Ag2 Bi2 Ca2 S3 Se3 [Pm] | r²SCAN | mean distance from the Ca site to its 10 nearest neighbours 3.325 Å